We ran DFT (PBEsol) on Mg4AuCu3 (P4/mmm) and found that its resistivity ρ at 300 K is 5.4 μΩ cm. We ran DFT (r2SCAN) on the Mg-Zr-Pt-Ag compound MgZrPtAg (No. 216) and found that its resistivity ρ at 300 K is 42.0 μΩ cm.